Calculated properties

Cu5Sb(010) surface (C2/m), t_film = 7.5 Å
functional: DFT-HSE06
remark: doubtful
density of states within about 0.2 eV of the Fermi level: 0.142 states/eV per atom

CuPt2, (0001) film, ~13 Å thick, outermost Pt replaced by Au
functional: DFT (LDA)
density of states within about 0.2 eV of the Fermi level: 0.525 states/eV per atom

Ni2SeY2(11-20) surface (R-3m), t_film = 7.8 Å
functional: r²SCAN+rVV10
density of states within about 0.2 eV of the Fermi level: 0.599 states/eV per atom
largest spin moment on one atom: 0.118 μB

Ba2O4Sc(100) surface (I4/mmm), t_film = 6.2 Å
functional: HSE03
density of states within about 0.2 eV of the Fermi level: 0.852 states/eV per atom

BaPPd(100) surface (I41md), t_film = 8.7 Å
functional: TM
density of states within about 0.2 eV of the Fermi level: 0.720 states/eV per atom

LaNi3Zn2(110) surface (Cmcm), t_film = 18.4 Å
functional: DFT-PBEsol
density of states within about 0.2 eV of the Fermi level: 0.659 states/eV per atom

Zr3Sn (Pm-3m)
functional: WC
density of states within about 0.2 eV of the Fermi level: 1.283 states/eV per atom
mean Fermi velocity: 2.987 10⁵ m/s

La4N2O (R-3m)
functional: vdW-DF-cx
density of states within about 0.2 eV of the Fermi level: 0.619 states/eV per atom

Au8In (C2/m), (100) surface, 8.6 Å film
functional: DFT (LDA)
remark: doubtful
density of states within about 0.2 eV of the Fermi level: 0.324 states/eV per atom

Cu5ScY4(101) surface (P4/mmm), t_film = 13.3 Å
functional: DFT-r2SCAN
density of states within about 0.2 eV of the Fermi level: 0.665 states/eV per atom

marcasite-type N2Ru(100) surface, t_film = 8.1 Å
functional: DFT-r2SCAN
density of states within about 0.2 eV of the Fermi level: 0.447 states/eV per atom

Co2Pd(10-10) surface (P-62m), t_film = 15.5 Å
functional: optPBE-vdW
density of states within about 0.2 eV of the Fermi level: 1.047 states/eV per atom
spin polarisation near the Fermi level: -72.13 %
largest spin moment on one atom: 1.931 μB